Simulation summary

With r2SCAN+rVV10, we obtain for a film of hexagonal Hf(10-10) on c-BN(110) a shortest film–substrate distance of 2.10 Å and an interfacial dipole shift of -1.10 eV.
Calculations on a MoSSe/MoTeSe van der Waals heterostructure with r2SCAN+rVV10 with HSE06 band edges yield a conduction-band edge of MoSSe above that of MoTeSe of 0.510 eV.
With r2SCAN+rVV10 with HSE06 band edges, we obtain for an AlOCl/PdSe<sub>2</sub> van der Waals heterostructure a conduction-band edge of AlOCl above that of PdSe<sub>2</sub> of 2.31 eV.
With HSE06 + spin-orbit coupling, we obtain for the InGaAs (In fraction 0.125)–In<sub>0.3125</sub>Al<sub>0.0625</sub>Ga<sub>0.625</sub>As<sub>0.75</sub>P<sub>0.25</sub> heterointerface on GaAs(001) a conduction-band edge of In<sub>0.3125</sub>Al<sub>0.0625</sub>Ga<sub>0.625</sub>As<sub>0.75</sub>P<sub>0.25</sub> above that of In<sub>0.125</sub>Ga<sub>0.875</sub>As of 0.0898 eV, a valence-band edge of In<sub>0.125</sub>Ga<sub>0.875</sub>As above that of In<sub>0.3125</sub>Al<sub>0.0625</sub>Ga<sub>0.625</sub>As<sub>0.75</sub>P<sub>0.25</sub> of 0.0976 eV, a computed bandgap of In<sub>0.125</sub>Ga<sub>0.875</sub>As of 1.09 eV and a computed bandgap of In<sub>0.3125</sub>Al<sub>0.0625</sub>Ga<sub>0.625</sub>As<sub>0.75</sub>P<sub>0.25</sub> of 1.28 eV.
Calculations on cubic ZrO<sub>2</sub>(111) on top of cubic CaSe(100) with r2SCAN+rVV10 with HSE06 band edges yield a valence-band edge of ZrO<sub>2</sub> above that of CaSe of -2.84 eV and a conduction-band edge of ZrO<sub>2</sub> above that of CaSe of -0.694 eV.
With r2SCAN+rVV10 with HSE06 band edges, we obtain for a BN/ZrNCl van der Waals heterostructure (remark: this method failed a lab check: barrier for holes) a valence-band edge of ZrNCl above that of BN of -0.755 eV.
With r2SCAN+rVV10, we obtain for I4/mmm Pt2Si(101) on Pnnm Bi2O2S(021) (remark: this method failed a lab check: work of separation) a separation work of 0.960 J/m2.
With r2SCAN+rVV10, we obtain for a film of zinc-blende ZnTe(110) on double perovskite Ca<sub>3</sub>WO<sub>6</sub>(001) a separation work of 0.697 J/m2, a shortest film–substrate distance of 1.93 Å and an interfacial dipole shift of 1.78 eV.
With r2SCAN+rVV10 with HSE06 band edges, we obtain for α-CdP<sub>2</sub>(100) on top of hexagonal ZnO(10-10), coincidence cell 2 a valence-band edge of CdP<sub>2</sub> above that of ZnO of 1.74 eV and a conduction-band edge of CdP<sub>2</sub> above that of ZnO of 1.34 eV.
Calculations on a film of hexagonal Ru(0001) on anti-Ruddlesden–Popper Ca<sub>4</sub>Bi<sub>2</sub>O(001) with r2SCAN+rVV10 (remark: this method failed a lab check: work of separation) yield a separation work of 1.79 J/m2.
With r2SCAN+rVV10, we obtain for a film of tetragonal Nb<sub>3</sub>B<sub>2</sub>(110) on cubic TiC(100) a separation work of 3.66 J/m2, a shortest film–substrate distance of 2.16 Å and a contact potential of 0.199 eV.
With r2SCAN, we obtain for orthorhombic SnCu<sub>2</sub>Te<sub>3</sub> (Imm2, #44) a work of adhesion on sapphire(0001) (r2SCAN) of 0.16 J/m2.
Calculations on a film of fcc Al(100) on hexagonal PtSn(10-10) with r2SCAN+rVV10 yield a separation work of 1.84 J/m2, a shortest film–substrate distance of 2.45 Å and a contact potential of -0.249 eV.
With r2SCAN+rVV10 with HSE06 band edges, we obtain for a ScOBr/Mo<sub>0.5</sub>W<sub>0.5</sub>Te<sub>2</sub> van der Waals heterostructure a conduction-band edge of ScOBr above that of Mo<sub>0.5</sub>W<sub>0.5</sub>Te<sub>2</sub> of 0.296 eV.
Calculations on a-Nb<sub>0.8</sub>Er<sub>0.2</sub>O<sub>2.3</sub> in contact with GaN with dielectric-dependent PBE0 (remark: a learned potential made the glass; 4f levels left out) yield a computed gate dielectric bandgap of 5.40 eV.
Calculations on antiperovskite AlEr<sub>3</sub>C with r2SCAN yield a crystallographic density D<sub>x</sub> of 8.08 g/cm3, an energy relative to competing phases of -91 meV per atom and a DOS at the Fermi level of 0.09 per eV per atom.